Simulation summary

Formula & Space group & Method & Remark & Energy of formation [eV per atom] & experimental value \\
\hline
monoclinic Co3ZnF8 & P2/m & GGA-PBE & - & -1.87 & - \\
orthorhombic Ta2O5 & Cmmm & LDA & doubtful: it includes the strain energy of another functional's geometry & -3.21 & Ta2O5 (β, orthorhombic): formation enthalpy -2047.3 kJ/mol, or -3.0313 eV/atom \\
InGa3Te4 & P3m1 & PET-MAD-S 1.6+D3(BJ) (machine-learned potential) & - & -0.43 & - \\
trigonal SnSi5C6 & P3m1 & RPBE & doubtful: it includes the strain energy of another functional's geometry & 0.07 & - \\